Calculated properties

crystal & symmetry & method & calculated band gap [eV] \\
\hline
orthorhombic Cd1 Mg2 S3 & Cmc21 & HSE06 & 3.7 \\
rhombohedral Ag1 Ca2 Cl1 O2 & R-3m & HSE06 & 4.1 \\